{"formula": "amorphous SiO2 with 4.1 OH per nm²", "case": "reaction O-H* + MoCl5 → O-MoCl4* + HCl at a full inhibitor layer of ethanol (bound by EtOH + OH* → C2H5O* + H2O; 3.4 per nm²), 1.45 nm² cell", "xc": "r²SCAN+rVV10", "remark": "one patch of a glass that a learned potential made; the slab has a lower form", "reacting H-Cl distance at the transition state [Å]": 1.46, "reacting Mo-O distance at the transition state [Å]": 2.03, "reacting O-H distance at the transition state [Å]": 1.33, "reacting Mo-Cl distance at the transition state [Å]": 2.60}
{"formula": "amorphous Al2O3 surface with an OH density of 7.2 nm⁻²", "case": "reaction O-H* + MoCl5 → O-MoCl4* + HCl at a full inhibitor layer of HCOOH (bound by HCOOH + OH* → CHO2* + H2O; 4.5 per nm²), slab cell with a surface area of 1.11 nm²", "xc": "r²SCAN+rVV10", "remark": "an unconfirmed saddle; one patch of a glass that a learned potential made; other bonds change too; the slab has a lower form", "reacting H-Cl distance at the transition state [Å]": 1.33, "reacting Mo-O distance at the transition state [Å]": 1.90, "reacting O-H distance at the transition state [Å]": 1.62, "reacting Mo-Cl distance at the transition state [Å]": 3.90}